Computed values

[MACE-MPA-0 (machine-learned potential)] NiBi₃ (No. 62): mean atomic volume = 27.2 Å³ per atom
[r2SCAN meta-GGA] WAl₃ (No. 25), Mo_{W} center, 1/8 substitution: unit-cell edge length a = 2.761 Å, lattice constant b = 4.567 Å, c lattice constant = 4.816 Å, ⟨dNN⟩ (dopant site, 12-fold coordination) = 2.780 Å, ΔV_atom/V_atom = -0.013 %
[r2SCAN meta-GGA] palladium silicide (Pd₂Si) (No. 129), Ge_{Si} center, 1/8 substitution: unit-cell edge length a = 3.765 Å, c lattice constant = 6.244 Å, ⟨dNN⟩ (dopant site, 9-fold coordination) = 2.631 Å, ΔV_atom/V_atom = 0.757 %
[optB86b-vdW] VPtSe3Te (Pm): density of states N(E) averaged over approximately EF ± 0.2 eV = 0.387 states/eV per atom, spin polarization P close to the Fermi level = 60.77 %, largest single-site spin moment (m_max) = 1.117 μB
[optB88-vdW] 2H-tantalum diselenide, Ru_{Ta} center, 1/8 substitution: density of states N(E) averaged over approximately EF ± 0.4 eV = 0.475 states/eV per atom, spin polarization P close to the Fermi level = -0.34 %, total magnetic moment per cell = 0.377 μB, largest single-site spin moment (m_max) = 0.076 μB
[HSE06 hybrid DFT] Ag₃In (No. 12), Sn_{In} center, 1/8 substitution: substitution energy = 0.33 eV
[mTASK] AuZn₄Ga (110) (No. 123), t_film = 7.3 Å (remark: doubtful): work function φ = 4.02 eV
[DFT (PBEsol)] NpB12 (Fm-3m), (001) surface, 11.1 Å film: surface energy = 4.11 J/m²